SCAN gives Al2AsSb (space group P3m1) a conduction-band effective mass of 0.16 m₀. PBEsol predicts that Hf₂TiO₆ (space group I4/mmm, No. 139) has a calculated energy gap of 1.44 eV. MACE-MPA-0 (machine-learned potential) gives Co₂Pt₂PdNi (space group C2/m, No. 12) (-0.5% (001) biaxial strain) an average volume per atom of 13.4 Å3/atom. PBE gives WMo₂Si₆ (space group C222, No. 21) (-1.5% (001) biaxial strain) a cell length a of 4.551 angstrom, a lattice parameter b of 7.876 angstrom, a c lattice constant of 6.689 angstrom, a calculated density of 7.539 g/cm^3, an average nearest-neighbor distance of 2.579 angstrom and a shortest Mo–X distance (X in the first shell) of 2.586 angstrom. HSE06 gives SnPbSeTe (space group R3m, No. 160) (-2.4% uniaxial strain parallel to [0001]) a calculated minimum direct energy gap of 0.449 eV. PBE predicts that InAl₃P₄ (space group P3m1, No. 156) (+2% (112̄0) biaxial strain) has a harmonic mean of the directional hole effective masses of 0.345 m₀, an E_strain of 8.313 meV/atom and a ⟨σ∥⟩ (tension positive) of 3.025 GPa. GLLB-SC gives CdHgS₂ (space group Cm, No. 8) (+1% uniaxial strain parallel to [100]) a conduction-band effective mass of 0.09 m₀. HSE06@PBE predicts that NaLiTaNbO₆ (space group R3, No. 146) (+3.6% equibiaxial strain in (0001), other strain components zero) has a calculated minimum direct energy gap of 4.901 eV. LDA predicts that proustite Ag₃AsS₃ (+1.5% uniaxial strain parallel to [0001]) has a harmonic mean of the directional hole effective masses of 0.478 m₀. PBEsol predicts that Ru6Ir (space group P-3m1) (+0.8% biaxial strain in the (10-10) plane) has a density of states within about 0.4 eV of the Fermi energy of 0.839 states/eV per atom, an E_strain of 3.590 meV/atom and a ⟨σ∥⟩ (tension positive) of 5.591 GPa. In experiments on SnTe (Fm-3m), the band gap is 0.3 eV (0 K). RPBE predicts that cubic SnTe has a calculated energy gap of 0.15 eV. MACE-MPA-0 (machine-learned potential) predicts that TiVO4 (space group P-421m) has a lowest ω_opt(Γ) (< 0 if imaginary) of 17.08 cm^-1. In the lab, unstrained Ca2Sn (Pnma) shows a band gap of 0.9 eV (298 K). PBE gives Ca₂Sn (space group Pnma, No. 62) (shear strain of +0.75% between the [010] and [100] directions) a calculated energy gap of 0.00 eV. Experimentally, Nb4C3Al (P63/mmc) has a band gap of 0 eV (Ti4AlN3 type, metallic, no gap). revPBE predicts that Nb₄C₃Al MAX phase has a calculated energy gap of 0.00 eV. LDA gives Ru3Ni (space group Pmmm) a density of states within about 0.2 eV of the Fermi energy of 1.203 states/eV per atom and a ⟨vF⟩ of 3.796 10⁵ m/s. PBE0 predicts that GeSi₉ (space group I4̄m2, No. 119) (+1.6% uniaxial strain parallel to [100]) has a calculated minimum direct energy gap of 1.575 eV. PET-OMat-S (machine-learned potential) predicts that MnCoNi2 (space group Pmmm) has an isotropic shear modulus μ (Hill approximation) of 70.70 GPa, a Hill Young's modulus EH of 184.4 GPa and a frequency of the highest optical mode at Γ in the computed cell of 338.6 cm^-1. PBEsol gives Ta₂Nb₄AsP₅ (space group Cm, No. 8) (+2% uniaxial deformation along [010], cell otherwise fixed) an E_strain of 6.397 meV/atom and a uniaxial tensile stress (negative in compression) of 6.601 GPa. MACE-MPA-0 (machine-learned potential) predicts that Ta3MnS6 (space group P63/mcm) has an average volume per atom of 17.9 Å3/atom. PET-OMat-S (machine-learned potential) predicts that a nanosheet of TiSeTe (remark: without LO-TO splitting) has a top zone-centre optical mode of 281 cm^-1. bond-order (force field) predicts that Cd₃SeTe₂ (space group C2, No. 5) (-1.5% (001) biaxial strain) (remark: doubtful: it relaxed to a cell whose proportions differ from the given one's by over 8%) has an average volume per atom of 27.7 Å3/atom. r2SCAN gives SnSeTe (space group P3m1, No. 156) (at p = 2 GPa) a DOS at EF of 0.441 states/eV per atom and a ⟨vF⟩ of 6.650 10⁵ m/s. PBE gives trirutile MgTa₂O₆ (remark: doubtful: it includes the strain energy of another functional's geometry) a formation energy per atom of -2.93 eV/atom. PBE+D3(BJ) predicts that YTaBr₂Cl₆ (space group P1, No. 1) (+1% uniaxial strain parallel to [001]) has a calculated energy gap of 1.60 eV.